Simulation summary

aqueous [Ta(C4H2O4)(OH)3(H2O)] complex, octahedral, singlet, ligand bound by 2 carboxyl O; ligand, in any protonation state: maleate by B3LYP-D4/C-PCM with no outer waters → shortest Ta–O bond distance to the ligand's carboxyl O 2.023 Å, largest distance from Ta to a coordinated carboxyl O atom 2.040 Å, shortest Ta–O(hydroxide) distance 1.905 Å, largest Ta–O(hydroxido) bond distance 1.916 Å, tantalum–water bond length 2.284 Å
aqueous [TaO(C2HO4)(C2O4)(H2O)2], pentagonal bipyramidal, singlet, ligand bound by 4 carboxyl O, protonated at carboxyl O; ligand, in any protonation state: oxalate by B3LYP-D4/C-PCM with no outer waters → shortest Ta–O bond distance to the ligand's carboxyl O 2.077 Å, largest distance from Ta to a coordinated carboxyl O atom 2.252 Å, bond distance between tantalum and the oxo oxygen 1.743 Å, shortest Ta–OH2 bond length 2.190 Å, largest Ta–Ow bond distance 2.325 Å